According to r²SCAN+rVV10, an adsorbed cobalt cluster of 3 atoms on single-layer MoSe2 (lowest heaped or upright form) has a min. d(Co–Co), intracluster of 2.20 angstrom, a min. distance to a surface selenium atom of 2.25 angstrom, a total Bader charge of the cluster of 0.54 e, a net Hirshfeld spin moment of the cluster of 5.3 μB and an adhesion energy relative to the free cluster frozen in its supported geometry (positive = bound) of 2.92 eV.
According to r²SCAN+rVV10, Co ad-cluster of 4 atoms on Ta(110) (lowest flat-lying form) has a min. d(Co–Co), intracluster of 2.52 angstrom, a min. distance to a surface tantalum atom of 2.41 angstrom, a total Bader charge of the cluster of -1.76 e, a net Hirshfeld spin moment of the cluster of 6.7 μB and an adhesion energy relative to the free cluster frozen in its supported geometry (positive = bound) of 12.59 eV.
At the r²SCAN+rVV10 level, 3-atom Co cluster on H-passivated Si(111) with one H per surface Si atom (lowest form found, including any reaction with the surface) (remark: it reacts with the surface, and a lower structure may well be missing) shows a min. d(Co–Co), intracluster of 2.54 angstrom, a min. distance to a surface hydrogen atom of 1.54 angstrom, a net Hirshfeld spin moment of the cluster of 2.1 μB and an adhesion energy relative to the free cluster frozen in its supported geometry (positive = bound) of 7.46 eV.